PdPtB (P2/m) by r2SCAN meta-GGA => unscreened Drude ħω_p 5.53 eV, lowest bare plasma energy over all polarisations 4.31 eV, lowest plasmon excitation energy 21.75 eV, solar absorptance of an opaque sample 47 %, visible light transmittance of a 10 nm film 27 %, energy width ΔE of the hyperbolic window 0.18 eV